1. Rb₃NaCo₂Cl₈ (P3̄m1, trigonal): r²SCAN+U+rVV10 mean Bader basin volume (Rb) 29.4 Å³, mean Bader basin volume (Na) 8.4 Å³, mean Bader basin volume (Co) 12.7 Å³, mean Bader basin volume (Cl) 34.8 Å³